{"compound": "Ca2ScHfP4", "space_group": "P2/m", "method": "r²SCAN", "density of states at the Fermi level [per eV per atom]": 0.29}
{"compound": "Nb3Mo2Mn", "space_group": "Cmmm", "method": "r²SCAN", "density of states at the Fermi level [per eV per atom]": 0.65}
{"compound": "GdCI", "space_group": "C2/m", "method": "r2SCAN+rVV10", "density of states at the Fermi level [per eV per atom]": 0.21}
{"compound": "HfCo3Si2", "space_group": "C2/m", "method": "r²SCAN", "density of states at the Fermi level [per eV per atom]": 0.41}
{"compound": "ZrTiAl", "space_group": "Cmcm", "method": "r²SCAN", "density of states at the Fermi level [per eV per atom]": 0.68}
{"compound": "Ti3MnPd2Al3", "space_group": "P-62m", "method": "r²SCAN", "density of states at the Fermi level [per eV per atom]": 0.64}
{"compound": "Y2RhAgAl4", "space_group": "Amm2", "method": "r²SCAN", "density of states at the Fermi level [per eV per atom]": 0.41}
{"compound": "Sc4PtCu2Zn", "space_group": "R-3m", "method": "r²SCAN", "density of states at the Fermi level [per eV per atom]": 0.53}
{"compound": "Nb2WCr", "space_group": "P4/mmm", "method": "r²SCAN", "density of states at the Fermi level [per eV per atom]": 0.86}
{"compound": "NiAuF", "space_group": "Pmn2_1", "method": "r²SCAN", "density of states at the Fermi level [per eV per atom]": 0.27}
{"compound": "Sc6NS2", "space_group": "P2_1/c", "method": "r²SCAN", "density of states at the Fermi level [per eV per atom]": 0.75}
{"compound": "Cu4SeS3", "space_group": "Pmn21", "method": "r²SCAN", "density of states at the Fermi level [per eV per atom]": 0.75}